- Sc4ZrNi2Bi (space group No. 69), substitutional magnesium impurity at the bismuth site (Mg_Bi), 1/4 substitution: PET-OMat-S (machine-learned potential) substitution energy 1.94 eV
- Ga5AlP2Sb4 (space group No. 156), substitutional cadmium impurity at the aluminum site (Cd_Al), 1/4 substitution: SCAN+rVV10 (remark: doubtful: it includes the strain energy of another functional's geometry) substitution energy 0.71 eV
- CaPt2GaSi (space group Cmme), Zn substituting for Pt (5-fold site), 1 in 12: HSE06 (remark: doubtful: it includes the strain energy of another functional's geometry) substitution energy 1.51 eV
- Ba2Si (space group P31m), Bi substituting for Si (3-fold site), 1 in 9: LDA (remark: doubtful: it includes the strain energy of another functional's geometry) substitution energy -1.43 eV
- NbWMoCu (space group No. 216), substitutional palladium impurity at the copper site (Pd_Cu), 1/8 substitution: SevenNet-0 (machine-learned potential) substitution energy -0.65 eV
- chalcopyrite zinc silicon arsenide, substitutional tellurium impurity at the arsenic site (Te_As), 1/16 substitution: LDA (remark: doubtful: it includes the strain energy of another functional's geometry) substitution energy 1.23 eV
- Ga2Se2Te (space group I41md), Cl substituting for Se, 1 in 12: MS0 (remark: doubtful: it includes the strain energy of another functional's geometry) substitution energy 0.85 eV
- monoclinic sodium hexafluoroscandate, substitutional cadmium impurity at the scandium site (Cd_Sc), 1/4 substitution: PBEsol substitution energy 10.05 eV
- α-bismuth telluride, substitutional sulfur impurity at the tellurium site (S_Te) (3-fold site), 1/21 substitution: MS-B86bl (remark: doubtful: it includes the strain energy of another functional's geometry) substitution energy 0.12 eV
- delta-strontium metasilicate, substitutional selenium impurity at the oxygen site (Se_O) (site 7 of 9), 1/18 substitution: LDA (remark: doubtful: it includes the strain energy of another functional's geometry) substitution energy 5.72 eV
- MgScPt (space group No. 157), substitutional silver impurity at the magnesium site (Ag_Mg), 1/9 substitution: SevenNet-l3i5 (machine-learned potential) (remark: doubtful: it relaxed to a cell whose proportions differ from the given one's by over 8%) substitution energy 0.40 eV
- Y3Sc2In2N7 (space group No. 160), substitutional titanium impurity at the yttrium site (Ti_Y) (site 1 of 3), 1/9 substitution: PBEsol substitution energy 0.51 eV
- β-magnesium molybdate (space group No. 12), substitutional palladium impurity at the molybdenum site (Pd_Mo) (site 2 of 2), 1/4 substitution: r²SCAN+rVV10 (remark: doubtful: it includes the strain energy of another functional's geometry) substitution energy 11.49 eV
- Au3Cu2 (space group I4/mmm), Fe substituting for Cu, 1 in 10: r2SCAN substitution energy 0.56 eV
- Ba2Se3S (space group No. 1), substitutional arsenic impurity at the selenium site (As_Se) (site 2 of 3), 1/18 substitution: r²SCAN+D4 (remark: doubtful: it includes the strain energy of another functional's geometry) substitution energy 1.33 eV
- CsCl-type PdCu, substitutional aluminum impurity at the copper site (Al_Cu), 1/16 substitution: PBEsol substitution energy -2.81 eV
- CaCo4P2 (space group P42/mnm), Y substituting for Ca, 1 in 4: PET-MAD-S 1.6 (machine-learned potential) substitution energy -1.07 eV
- Hf2ZnC (space group P63/mmc), P substituting for C, 1 in 8: vdW-DF-cx (remark: doubtful: it includes the strain energy of another functional's geometry) substitution energy 0.71 eV
- TiSi4TaC6 (space group No. 156), substitutional phosphorus impurity at the silicon site (P_Si) (site 1 of 4), 1/16 substitution: HSE06 substitution energy 0.62 eV
- Ca2Au3Bi (space group P6/mmm), Ti substituting for Ca (next to 12 Au and 2 Ca), 1 in 12: LDA (remark: doubtful: it includes the strain energy of another functional's geometry) substitution energy 1.92 eV
- NaO2Cl (space group No. 15), substitutional selenium impurity at the chlorine site (Se_Cl), 1/6 substitution: PBEsol substitution energy -1.51 eV
- FeCo5 (space group No. 189), substitutional copper impurity at the iron site (Cu_Fe), 1/6 substitution: r2SCAN (remark: doubtful) substitution energy -0.07 eV
- CrPt4PdP (space group No. 123), substitutional nickel impurity at the platinum site (Ni_Pt), 1/16 substitution: PBEsol substitution energy 0.15 eV
- Zr5Sn3P (space group P63/mcm), Bi substituting for P, 1 in 4: PET-MAD-S 1.6 (machine-learned potential) substitution energy 3.36 eV